Computed values

[PBEsol] tetragonal InN4Sc2Y (space group P4mm): harmonic average of the effective mass of holes over crystal directions = 0.385 m_0, Voigt–Reuss–Hill shear modulus = 119.6 GPa, modulus of elasticity (Hill average) = 294.1 GPa, C11 = 367.4 GPa, C12 = 79.02 GPa
[WC] orthorhombic CsH2I (space group Pmmn) (remark: doubtful): harmonic average of the effective mass of holes over crystal directions = 1.532 m_0
[TASK] BeCdPb2P4 (space group I-4): harmonic average of the effective mass of holes over crystal directions = 0.110 m_0
[AM05+U] trigonal Be3Cd3Se2Te4 (space group P3m1): harmonic average of the effective mass of holes over crystal directions = 0.253 m_0
[PBEsol] monoclinic Cu3InO6Rh2 (space group C2/m) (remark: doubtful): harmonic average of the effective mass of holes over crystal directions = 2.070 m_0
[PBEsol] hexagonal AlCOY (space group P6_3mc): harmonic average of the effective mass of holes over crystal directions = 0.635 m_0, Voigt–Reuss–Hill shear modulus = 103.4 GPa, modulus of elasticity (Hill average) = 255.8 GPa, C11 = 300.2 GPa, C12 = 80.39 GPa
[AK13] Cs2SCl6 (space group Fm-3m): harmonic average of the effective mass of holes over crystal directions = 4.441 m_0
[WC] LiFeZrSnO6 (space group R3) (remark: not the ground state; doubtful): harmonic average of the effective mass of holes over crystal directions = 2.401 m_0
[r2SCAN] cubic BaLa2O4 (space group Fd-3m): harmonic average of the effective mass of holes over crystal directions = 1.342 m_0
[TM] AgCdAlTe3 (space group Cm) (remark: doubtful): harmonic average of the effective mass of holes over crystal directions = 0.658 m_0
[WC] Na2SrPbBr6 (space group R3): harmonic average of the effective mass of holes over crystal directions = 2.177 m_0
[r2SCAN] half-Heusler AsIrTi: harmonic average of the effective mass of holes over crystal directions = 0.401 m_0